Computed values

Within DFT-PBE, a (110)-oriented surface of SiO2 (space group I-4, #82) (18.8 Å thick) is found to have a nearest-neighbor distance averaged over all atoms of 1.612 Å, a film thickness (nucleus to nucleus) of 18.15 Å and a minimum nearest-neighbour distance of 1.523 Å. A (001)-oriented surface of B27 TiSi (9.9 Å thick) was studied in DFT-r2SCAN, where its nearest-neighbor distance averaged over all atoms equals 2.456 Å, its film thickness (nucleus to nucleus) equals 9.146 Å and its minimum nearest-neighbour distance equals 2.362 Å. Within DFT-r2SCAN, the (100) surface of TiNiGe2 (space group Pmn21) (5.8 Å film) is found to have a nearest-neighbor distance averaged over all atoms of 2.480 Å, a film thickness (nucleus to nucleus) of 4.301 Å and a minimum nearest-neighbour distance of 2.353 Å. Within rev-vdW-DF2, a 2D form of BiSbSeTe2 (space group R3m, #160) (1 ML) is found to have a nearest-neighbor distance averaged over all atoms of 3.027 Å, a vertical distance between the top and bottom atoms of 7.212 Å and a lattice parameter a of 4.249 Å. Within DFT-PBE, a (11-20)-oriented surface of PbSnSTe (space group R3m, #160) (6.6 Å thick) is found to have a nearest-neighbor distance averaged over all atoms of 2.742 Å, a film thickness (nucleus to nucleus) of 4.609 Å and a minimum nearest-neighbour distance of 2.553 Å. The (110) surface of Co (space group Fm-3m) (8.7 Å film) was studied in DFT-PBE, where its nearest-neighbor distance averaged over all atoms equals 2.399 Å, its film thickness (nucleus to nucleus) equals 7.247 Å and its minimum nearest-neighbour distance equals 2.369 Å. Within DFT-r2SCAN, a (001)-oriented surface of NaO3Br (space group P2_13, #198) (13.3 Å thick) is found to have a nearest-neighbor distance averaged over all atoms of 1.805 Å, a film thickness (nucleus to nucleus) of 12.70 Å and a minimum nearest-neighbour distance of 1.647 Å. Within DFT-PBEsol, a (100)-oriented surface of Sn5Li2 (space group P4/mbm, #127) (5.1 Å thick) is found to have a nearest-neighbor distance averaged over all atoms of 2.898 Å, a film thickness (nucleus to nucleus) of 2.682 Å and a minimum nearest-neighbour distance of 2.865 Å. A (10-10)-oriented surface of cinnabar HgTe (6.8 Å thick) was studied in DFT-PBE (remark: doubtful), where its nearest-neighbor distance averaged over all atoms equals 2.746 Å. A sheet of WMoO4Br4 (space group Pm) (1 layer) was studied in rev-vdW-DF2, where its nearest-neighbor distance averaged over all atoms equals 2.056 Å, its vertical distance between the top and bottom atoms equals 4.910 Å, its lattice parameter a equals 3.878 Å and its b-axis lattice constant equals 7.626 Å. Within DFT-PBEsol, a (110)-oriented surface of anatase-type ZrO2 (space group I4_1/amd, #141) (7.1 Å thick) is found to have a nearest-neighbor distance averaged over all atoms of 1.986 Å, a film thickness (nucleus to nucleus) of 5.843 Å and a minimum nearest-neighbour distance of 1.924 Å. Within DFT (LDA), a (11-20)-oriented surface of ordered W0.5Mo0.5N (space group P3m1, #156) (7.0 Å thick) is found to have a nearest-neighbor distance averaged over all atoms of 2.076 Å, a film thickness (nucleus to nucleus) of 5.501 Å and a minimum nearest-neighbour distance of 2.016 Å.